DFT results

We ran PET-MAD on the (100) surface plane of NaOsO3 [P21/m] and found that its ΔE_ads of undissociated H2 (relaxed and computed with an ML potential) is -0.10 eV.